BP (F-43m) at 3.12% Mg occupancy of the B site (1.3×10²¹ Mg atoms per cm³), periodically doped with neutral impurities, r2SCAN cell parameters from before doping, excluding SOC | LAK on r²SCAN geometries (remark: not checked against measurements; its carriers are neither clearly free nor bound; the valence band edge is ill-defined) | shift on doping of the lowest level into which the valence band edge splits: -0.794 eV | spectral weight of the lowest level into which the valence band edge splits: 27 % | shift on doping of the second-lowest level into which the valence band edge splits: 0.366 eV | spectral weight of the second-lowest level into which the valence band edge splits: 70 %
amorphous phase of In-Ga-Zn-O with 5:1:3 cation stoichiometry, O atom (neighbours Ga at 1.83 Å (which has 4 O), In at 2.08 Å (6 O), In at 2.14 Å (5 O), In at 2.34 Å (6 O); 2.61 Å from the defect) at interstitial H (charge -1; as H on metal; nearest metals In at 2.0 Å, In at 2.0 Å, Zn at 2.6 Å, Zn at 3.0 Å and Ga at 3.2 Å) | LAK ΔSCF on r²SCAN geometries (remark: not checked against measurements; a learned potential made the glass; usually not the lowest form at this charge; without the cell's charged background, about 0.2 eV higher per unit of positive charge) | core-level O 1s binding-energy shift (relative to its element's mean in the defect-free film): 0.13 eV